formula, symmetry, system, functional, remark, result
anilite Cu7S4, -, "element: Cu, temperature: 600, vacancies: 0", "PET-MAD corrected by r²SCAN+rVV10, by classical dynamics", -, "base-10 logarithm of the tracer self-diffusion coefficient of copper at 600 K with no defects introduced (value or upper bound) -5.31 log₁₀ of cm²/s; Ea for Cu diffusion (perfect lattice, DFT-corrected MLIP-MD) 0.23 eV"
Cu15Se8, P21, "element: Cu, temperature: 600, vacancies: 0", "PET-MAD corrected by r²SCAN, by classical dynamics", -, "base-10 logarithm of the tracer self-diffusion coefficient of copper at 600 K with no defects introduced (value or upper bound) -5.05 log₁₀ of cm²/s; Ea for Cu diffusion (perfect lattice, DFT-corrected MLIP-MD) 0.20 eV"
3R beta-CuSCN, R3m, -, "PET-MAD corrected by r²SCAN, by classical dynamics", an upper limit, base-10 logarithm of the tracer self-diffusion coefficient of copper at 600 K with no defects introduced (value or upper bound) -7.32 log₁₀ of cm²/s; log₁₀ Cu-ion conductivity (or upper bound) of the defect-free crystal at 600 K from MD with a DFT-corrected potential -2.67 S/cm
Cu2B4O7, I41cd, "element: Cu, temperature: 600, vacancies: 0", "PET-MAD corrected by r²SCAN+U, by classical dynamics", an upper limit, base-10 logarithm of the tracer self-diffusion coefficient of copper at 600 K with no defects introduced (value or upper bound) -7.61 log₁₀ of cm²/s; log₁₀ Cu-ion conductivity (or upper bound) of the defect-free crystal at 600 K from MD with a DFT-corrected potential -2.94 S/cm
copper nickel oxide Cu2NiO4, C2/c, -, "PET-OMat corrected by r²SCAN+U, by classical dynamics", an upper limit, base-10 logarithm of the tracer self-diffusion coefficient of copper at 600 K with no defects introduced (value or upper bound) -8.09 log₁₀ of cm²/s; log₁₀ Cu-ion conductivity (or upper bound) of the defect-free crystal at 600 K from MD with a DFT-corrected potential -3.13 S/cm
Cu6Te3S, R3c, "element: Cu, temperature: 600, vacancies: 0", "PET-MAD corrected by r²SCAN+rVV10, by classical dynamics", -, "base-10 logarithm of the tracer self-diffusion coefficient of copper at 600 K with no defects introduced (value or upper bound) -5.19 log₁₀ of cm²/s; Ea for Cu diffusion (perfect lattice, DFT-corrected MLIP-MD) 0.23 eV"
Cu5TeS2, Cmc21, "element: Cu, temperature: 600, vacancies: 0", "PET-MAD corrected by r²SCAN, by classical dynamics", -, "base-10 logarithm of the tracer self-diffusion coefficient of copper at 600 K with no defects introduced (value or upper bound) -5.17 log₁₀ of cm²/s; Ea for Cu diffusion (perfect lattice, DFT-corrected MLIP-MD) 0.23 eV"
copper iron sulfide Cu3FeS4, I-42m, -, "PET-OMat corrected by r²SCAN, by classical dynamics", an upper limit, base-10 logarithm of the tracer self-diffusion coefficient of copper at 600 K with no defects introduced (value or upper bound) -8.51 log₁₀ of cm²/s
enargite-type Cu3PS4, -, -, "PET-MAD corrected by r²SCAN, by classical dynamics", an upper limit, base-10 logarithm of the tracer self-diffusion coefficient of copper at 600 K with no defects introduced (value or upper bound) -8.48 log₁₀ of cm²/s; log₁₀ Cu-ion conductivity (or upper bound) of the defect-free crystal at 600 K from MD with a DFT-corrected potential -3.66 S/cm